Calculated properties

| Formula | Space group | Case | Functional | Remark | Result |
|---|---|---|---|---|---|
| hexagonal boron nitride | - | (V(N)–Al(B)) defect complex, at the measured lattice, charge +1, atom: B with 2 N at 1.40 to 1.43 Å, 1.5 Å from the defect | HSE06 ΔSCF on r²SCAN geometries | such values missed their lab check, which had only other elements | B 1s core-level binding energy shift from the defect-free crystal 1.38 eV |
| cyclo[C(CH)CCCCH(O)]_ad → CHC(C)CH(O)CC_ad on the (100) surface of Ir | - | - | rev-vdW-DF2 | this method missed its lab check | activation energy from the adsorbed reactant 0.79 eV |
| amorphous In-Ga-Zn oxide (In:Ga:Zn = 2:1:2) | - | Zn atom (bonded to 5 O; 2.53 Å from the defect) at interstitial H (charge +1; as a hydroxyl; nearest metals Zn at 2.5 Å, Zn at 2.6 Å, In at 2.8 Å, In at 2.8 Å and In at 3.2 Å) | r2SCAN | such values missed their lab check; a learned potential made the glass; includes a lasting rearrangement of the glass | electric quadrupole interaction constant C_Q(⁶⁷Zn) -12.9 MHz; quadrupolar asymmetry parameter ηQ 0.84 |
| hexagonal lanthanum sesquioxide | P-3m1 | (H(i)–Zr(La)) defect complex, charge +2, on the O site with 4 La at 2.37 to 2.45 Å, atom: O with 1 H at 0.99 Å, 5 La at 2.54 to 2.96 Å and 2 O at 2.64 to 2.88 Å, 1.0 Å from the defect | HSE06 ΔSCF on r²SCAN geometries | such values missed their lab check | O 1s BE shift referenced to the same crystallographic site in the pristine host 2.46 eV; O 1s core-level shift with respect to the site-averaged pristine bulk value 2.19 eV |
| gaseous TaF4(SMe) | - | name: tetrafluoro(methanethiolato)tantalum | binary-encounter-Bethe (BEB) theory on G0W0 levels//ωB97X-D3(BJ) | not checked against measurements | k_ion (Maxwellian electrons, kBT = 2 eV) 1.9e-16 m³/s; k_ion (Maxwellian electrons, kBT = 3 eV) 1.8e-15 m³/s; k_ion (Maxwellian electrons, kBT = 5 eV) 1.4e-14 m³/s; k_ion (Maxwellian electrons, kBT = 10 eV) 8.3e-14 m³/s |
| pristine Mo(110) | - | band of the Mo-O stretch of O bonded to C and three Mo (mixed with the skeletal bend at Mo bonded to 10 Mo and O; the lower in wavenumber of 2 such; one mode per cell) at the reacting site before the step OMe* + H* → MeOH (earlier: MeOH dissociates at a bond to H), slab model with a cell area of 1.1 nm² | PBEsol | such values missed their lab check in r2SCAN+rVV10 | harmonic frequency 320 cm⁻¹ |
| InP | F-43m | ordered alloy with B on 1 of 8 In sites, neutral In7BP8 cell of symmetry F-43m, in tension along [111], other stresses relaxed | HSE06 on r²SCAN geometries | the structure may change to another form before the highest stress; on a coarse k-mesh that may miss the band edges | bandgap between the highest occupied and lowest unoccupied states at the maximum of the r2SCAN stress–strain curve (zero if the guest species contributes free carriers) 0.00 eV |
| tetragonal SrTiO3 | I4/mcm | Mn on Ti's site, net spin 3 μB at charge 0 and 4 μB at charge -1 | DD-r²SCAN | depends on the cell's size; may include a distortion of the host itself | charge-state transition level (0/-) referenced to the VBM 2.35 eV; charge-state transition level (0/-) under the CBM 1.40 eV |
| bare β-Si3N4(10-10) | - | surface Si atom (bonded to 3 N; 0.1 Å below the adsorbate-free surface's top heavy atom; one of 2 alike) beside reacted WF6 (split into F4W (on N) and 2 × F (on Si)), coverage 0.76 per nm² | r²SCAN on r²SCAN+rVV10 geometries | other products may be lower | Q_Bader of Si (ground state) 2.96 e; final-state partial charge on Si from Bader analysis, including the charge of the core hole 2.81 e |
| nitrided SiO2 on the polar faces of 4H-SiC | - | interstitial H (charge 0; spin moment 1 μB; 2.1 Å into the 4H-SiC from the interface at the C face (000-1) of 4H-SiC; nearest its centre are H at 0.0 Å, C at 1.1 Å and C at 1.9 Å) in a stack | PBEsol on HSE06 geometries | atoms' shifts narrowly missed their lab check; one small model of the interface | defect-induced initial-state ΔEB(C 1s) for one atom at a distance of 1.1 Å from the defect center -2.03 eV; defect-induced initial-state ΔEB(C 1s) for one atom at a distance of 1.9 Å from the defect center 0.19 eV; defect-induced Si 2p core-level binding energy shift (initial-state approximation, single atom at 2.2 Å from the defect centre, 3rd highest in value of 3 groups there) -0.10 eV; defect-induced Si 2p XPS binding energy shift in the initial-state approximation for an atom located 2.2 Å from the center of the defect, ranked 2nd of the 3 types there in descending order of value 0.02 eV; initial-state ΔBE(Si 2p) due to the defect (single atom, highest ΔBE of 3 site types 2.2 Å from defect center) 0.13 eV; initial-state C 1s BE shift due to the defect for the atom with the lower of 2 distinct values 2.4 Å from its center -0.24 eV |
| titanium disilicide (TiSi2) | Cmcm | point defect Zn(Si), most favorable crystallographically distinct site | RPBE on r²SCAN geometries | not checked against measurements | Zn impurity formation energy, referenced to bulk Zn and bulk Si 0.12 eV |
| Langmuir–Hinshelwood step cyclo[C(CH(CH2)(CH3))CHCHC(CH3)CHCH](a) + O(a) → cyclo[C(C(CH2)(CH3))CHCHC(CH3)CHCH](a) + OH(a) over Ru(10-15) | - | - | harmonic transition-state theory on rev-vdW-DF2 | this method missed its lab check on barriers; a lower path, on which other bonds change too, may exist | log10 of the forward reaction rate per site in s⁻¹ at unit coverages and 200 °C -2.7; log10 of the forward reaction rate per site in s⁻¹ at unit coverages and 300 °C 0.0; log10 of the forward reaction rate per site in s⁻¹ at unit coverages and 400 °C 1.9; lg(k_rev/s⁻¹) at 300 °C, site-normalised, unit coverages -2.8 |
| Ni(CH3N(CH3)CH2C(CH3)O)(dmap) adsorbed on Al/Ni-terminated NiAl(110) precovered with 4.9 Al(CH3) per nm² | - | 1.64 nm² cell, dmap: 1-dimethylamino-2-propoxide | r²SCAN+rVV10//rev-vdW-DF2 | the same calculation in rev-vdW-DF2 missed its lab check on clean surfaces; close to its periodic image, so may depend on the cell's size | ΔEf (vs. Ni(s), CH4(g), H2O(g), NH3(g), H2(g)) 10.14 eV; change in adsorption energy relative to the clean surface (positive = weaker binding) 1.78 eV |
| IrAl | Pm-3m | Ge migration by the vacancy mechanism, on Al's site, paired with a vacancy of Al | RPBE on r²SCAN geometries | not checked against measurements | vacancy–solute binding energy, positive for attraction 0.37 eV |
| otherwise Cl-covered Si(001)-2×1 | - | reaction Si3H8(g) → Si3H7* + H* (dissociative adsorption) at the two atoms of one dimer (bare Si and bare Si), 2.36 nm² cell | RPBE//r²SCAN+rVV10 | r2SCAN+rVV10 missed its lab check on barriers | reaction barrier with respect to the adsorbed initial state 0.23 eV; relative energy of the TS (separated reactants = 0) 0.41 eV; activation energy of the backward reaction 1.96 eV; overall reaction barrier, taken as the largest uphill energy difference from any earlier to any later state 0.41 eV |
| 4H-carborundum | - | (Be(Si)–B(Si)) defect complex, most stable geometry for each charge state | HSE06 | the pair may not be bound; not checked against measurements | Ω_rel for q = -2 with EF at the valence-band maximum -5.9 Å3; relaxation volume for q = -2, EF at the CBM -6.7 Å3; strain derivative of the defect formation energy, dE_f/dε, for biaxial tension in the (001) plane, q = -2, EF at the VBM 222 meV/%; rate of change of the formation energy with uniaxial-stress tensile strain along [100], q = -2, Fermi energy at the valence band edge, lowest value over orientations 76 meV/%; strain coefficient of the formation energy (tension positive) for uniaxial loading along [100] with free lateral relaxation, most positive over orientations, charge -2, Fermi level at EV 94 meV/% |
| ZnO(0001) (wurtzite, hydroxylated, 5.6 bridging OH/nm²) | - | O atom (in ClHOSn; bonded to H and Sn, and to Zn of the surface; donating an H bond to O) of the adsorbed product of the step O-SnCl3* + H2O → O-SnCl2(OH)* + HCl (earlier: SnCl4 binds at O-H and loses Cl as HCl), adsorbed at a surface density of 0.92 × 10¹⁴ per cm² | PBEsol ΔSCF on r²SCAN+rVV10 geometries | not checked against measurements; the slab has an unscreened polarization field; the product may have lower forms | O 1s chemical shift referenced to the oxygen atom bonded to 2 H in the free H2O molecule -5.44 eV |
| amorphous oxide of In and Zn in the atomic ratio 1:1 | - | Zn atom (bonded to 4 O; 3.87 Å from the defect) at interstitial H (charge -1; as a hydroxyl; nearest metals In at 2.5 Å, In at 2.7 Å, In at 2.8 Å, In at 2.8 Å and In at 3.1 Å) | HSE06 on r²SCAN geometries | such values missed their lab check; a learned potential made the glass; it may ionize in a larger cell; metals trap two of the electrons, and in HSE06 such forms are almost never as stable as charge +1 | electric quadrupole interaction constant C_Q(⁶⁷Zn) -15.2 MHz |
| amorphous oxide of In and Ga in the atomic ratio 3:1 | - | O atom (bonded to 3 In; 2.76 Å from the defect) at interstitial H (charge +1; as a hydroxyl; nearest metals In at 2.4 Å, In at 2.4 Å, In at 2.8 Å, In at 2.9 Å and In at 2.9 Å) | r2SCAN | not checked against measurements; a learned potential made the glass; without the cell's charged background, about 0.2 eV higher per unit of positive charge; with the core hole its sign may differ | initial-state contribution to the O 1s binding energy shift from the average over O atoms in the defect-free film -0.43 eV; initial-state O 1s core-level shift (CLS) from the same atom's binding energy in the pristine structure 0.11 eV |
| reaction H2* → 2 H* on Si-terminated IrSi(011) (axes b < a < c) precovered with 12.7 H per nm² | - | periodic surface cell of 1.57 square nanometres | r²SCAN+rVV10//rev-vdW-DF2 | the same calculation in rev-vdW-DF2 missed its lab check on clean surfaces' barriers; DFT didn't follow the whole path; the clean surface's value is doubtful | transition-state energy relative to that on the clean surface, both referenced to the gas phase -0.30 eV |
| tetragonal rutile tin(IV) oxide | - | point defect Pt(Sn), charge +1, spin 1/2, about D2h symmetry, nucleus: Pt with 6 O at 1.94 to 2.00 Å, part of the defect and with the most spin | PBEsol on HSE06 geometries | transition-metal guests' couplings missed their lab check; the orbital term is left out, and may be large | axial component (A∥ − A_iso)/2 of the ¹⁹⁵Pt hyperfine tensor -178 MHz |
| Si0.75Ge0.25(001)/SiO2 interface with Si0.75Ge0.25 pseudomorphically strained to Si | - | Si dangling bond (backed by two Si and one Ge, a centre of the Pb family) near the interface, 0.9 Å into the Si0.75Ge0.25 from interface 1, total charge 0, reaction: Si-F + H2O → Si-OH + HF | RPBE | one path at one site in one model; not checked against measurements | energy of the transition state with respect to a lone neutral passivated site and a free H2O molecule 1.44 eV; FS energy vs. lone neutral passivated center and H2O(g) 0.61 eV |
| amorphous oxide of In and Zn in the atomic ratio 2:1 | - | O atom (bonded to 3 In and 1 Zn; 3.63 Å from the defect) at an O vacancy (charge 0; the missing O was bonded to 3 In and 1 Zn; nearest metals In at 1.7 Å, In at 2.2 Å, Zn at 2.3 Å, In at 2.7 Å and Zn at 3.4 Å) | r2SCAN | such values missed their lab check; a learned potential made the glass; it may ionize in a larger cell | ¹⁷O quadrupole coupling constant (C_Q) 3.72 MHz; quadrupolar asymmetry parameter ηQ 0.86 |
| osmium (Os) | P6_3/mmc | vacancy-mediated migration of beryllium, on the Os sublattice, in a pair with one Os vacancy | r2SCAN | - | net atomic charge of Be from Bader analysis, lowest-energy state 1.54 e; m_Be, lowest-energy state 0 μB; relaxation volume in the lowest-energy state -6.9 Å3; shortest Be-Os distance in the lowest-energy state 2.65 Å |
| a regular Si-O bond near the interface of Si4O5N2 on Si(001) | - | 1.3 Å into the Si from interface 2, total charge 0, reaction: Si-O + H2 → Si-H + H-O | r²SCAN+rVV10 | one path at one site in one model; not checked against measurements | activation energy of the forward reaction 1.14 eV; reverse energy barrier 1.09 eV; EFS − EIS 0.04 eV |
| saturated AlN(10-10) with one Al–NH2 bond per topmost Al and one N–H bond per topmost N | - | band of the twist of NH2 bonded to Al and Hf (mixed with the wag of NH2 bonded to Al and Hf; one mode per cell) at the reacting site before the step N-H* + N-Hf(NH2)3* → (N)2Hf(NH2)2* + NH3 (earlier: HfCl4 binds at N-H and loses Cl as HCl, then NH3 replaces the grafted group's Cl with NH2, releasing HCl (three times)), slab model with a cell area of 0.9 nm² | PBEsol | not checked against measurements; another conformer than in r2SCAN+rVV10 | per-cell infrared absorption intensity for light polarized normal to the surface 0.4 km/mol |
| boron monoarsenide (BAs) | F-43m | [111] tensile test at a constant confining pressure of 4 GPa, other stresses relaxed, stress and strain measured from the hydrostatically compressed state | r2SCAN | - | smallest Christoffel matrix eigenvalue ρv² over all directions at 15% tensile strain 27.4 GPa |
| OH adsorbed on Si-terminated tetragonal WSi2(112) precovered with 12.9 O per nm² | - | 1.24 nm² cell | optB88-vdW//rev-vdW-DF2 | the same calculation in rev-vdW-DF2 missed its lab check on clean surfaces; the surface itself rearranges; the layer rearranges into a higher form than its reference, and a lower one may exist; may include a further rebuilding of the surface | formation energy (reference species: H2O(g), H2(g)) -1.76 eV; change in adsorption energy relative to the clean surface (positive = weaker binding) -0.31 eV |
| ordered Hf0.5Zr0.5O2 | Pc | (Ta(Hf)–La(Hf)) defect complex, polar orthorhombic phase, Hf and Zr in alternate (001) planes, charge -1, spin 1/2, about C1 symmetry, nucleus: O with 1 Ta at 2.09 Å, 2 Zr at 2.13 to 2.26 Å and 1 Hf at 2.27 Å, 2.09 Å from the atom with the most spin | HSE06 | - | Fermi contact hyperfine coupling a_iso of ¹⁷O 2.33 MHz; anisotropic part b of the ¹⁷O hyperfine interaction (A∥ = a_iso + 2b) -2.50 MHz; ¹⁷O NQCC -1.65 MHz; electric field gradient asymmetry parameter 0.76; N↑ − N↓ in the atom's Voronoi cell 0.025 electrons |
| aqueous conversion of [Mn(C6H5O7)(H2O)3] (octahedral, quintet, ligand bound by 1 alcohol O and 2 carboxyl O, protonated at carboxyl O) to [Mn(C6H6O7)(OH)(H2O)2] (octahedral, quintet, ligand bound by 1 alcohol OH and 2 carboxyl O, protonated at carboxyl O and coordinated alcohol O) | - | balanced by liquid water; ligand, in any protonation state: citrate | ωB97M-V/SMD//B3LYP-D4 with no outer waters | not checked against measurements | ΔG° at 25 °C -1.4 kJ mol⁻¹ |
| α-Al2O3 | R-3c | Hf on Al's site next to Hf on Al's site, in its lowest form at each charge | HSE06 | the supercell may bias an open shell's anisotropy; not checked against measurements | lowest eigenvalue of the elastic dipole tensor in charge state +1, with the Fermi level at the VBM (positive for lattice expansion) 31.6 eV; median eigenvalue of Pij for q = +1 and EF = Ev (positive = lattice expansion) 35.5 eV; P1 in the +1 charge state for EF = Ev (elastic dipole principal values ordered P1 ≥ P2 ≥ P3, positive for dilatation of the crystal) 35.5 eV |
| clean nickel (111) surface | - | ordered monolayer of the sulfonic acid C4H10O3S (R-SO3H → RSO3* + ½ H2, R = butyl), 1-molecule cell, 4.81 molecules/nm² | optB88-vdW on rev-vdW-DF2 geometries | not checked against measurements; uncertain by about 0.2 μB | spin moment of the ferromagnetic slab after coating minus that before 0.2 μB per molecule |